First-principles data

| compound | symmetry | case | theory | remark | γ_surf [J/m2] |
|---|---|---|---|---|---|
| tetragonal MoRh3Zn2(101) surface | P4/mmm | film thickness 8.2 Å | PET-OMat-S (machine-learned potential) | - | 2.00 |
| orthorhombic In4AlP2Sb3(010) surface | Imm2 | film thickness 4.4 Å | PET-OMat-S (machine-learned potential) | - | 0.37 |
| rhombohedral TiPt2Al4(11-20) surface | R-3m | film thickness 10.7 Å | GGA-PBEsol | - | 1.64 |
| trigonal CoPt2Ni3(10-10) surface | P-3m1 | film thickness 9.1 Å | GGA-PBEsol | - | 2.20 |
| trigonal Zr2S(11-20) surface | P-3m1 | film thickness 14.1 Å | HISS | doubtful: it includes the strain energy of another functional's geometry | 1.87 |
| trigonal TaMoN2(11-20) surface | P-3m1 | film thickness 7.2 Å | r²SCAN | - | 2.67 |
| tetragonal MgHg2Zn2Te5(100) surface | I-4m2 | film thickness 4.5 Å | PBEsol+D3 | doubtful: it includes the strain energy of another functional's geometry | 0.40 |
| tetragonal YCuP(110) surface | I4_1md | film thickness 4.1 Å | GGA-PBEsol | - | 1.52 |
| tetragonal LaRuNAs(100) surface | P4/nmm | film thickness 4.0 Å | BLYP | doubtful: it includes the strain energy of another functional's geometry | 0.76 |
| CaHOF | Pmn21 | (010) surface, 11.1 Å film | LDA | - | 0.61 |
| hexagonal HfTiSi(10-10) surface | P-62m | film thickness 6.0 Å | GGA-PBEsol | - | 2.66 |
| RbO4I | I41/a | (001) surface, 9.7 Å film | HSEsol | doubtful: it includes the strain energy of another functional's geometry | 0.15 |
| orthorhombic Mo2Si3C5(010) surface | Imm2 | film thickness 22.9 Å | GGA-PBEsol | - | 1.56 |
| tetragonal TaPd(100) surface | P4/nmm | film thickness 6.6 Å | WC | doubtful: it includes the strain energy of another functional's geometry | 2.88 |
| trigonal Ta4Nb5(10-10) surface | P-3m1 | film thickness 16.1 Å | GGA-PBEsol | - | 2.74 |
| tetragonal YScAs(100) surface | P4/nmm | film thickness 10.2 Å | r²SCAN | - | 1.27 |